According to HSE06, the V_O–V_O center in cubic O3Y2 in Ia-3 (charge +1, spin 1/2, about C2 symmetry, nucleus: Y with 5 O at 2.22 to 2.32 Å, 4.19 Å from the atom with the most spin, mean of 2 alike) (remark: hardly checked against measurements for such a metal; the orbital term is left out, and may be large; the isotropic part lacks core polarization) has an yttrium-89 principal hyperfine coupling closest to zero of -35.3 MHz, an intermediate-magnitude principal value of the ⁸⁹Y hyperfine tensor of -35.9 MHz and an yttrium-89 principal hyperfine coupling of greatest magnitude of -42.3 MHz.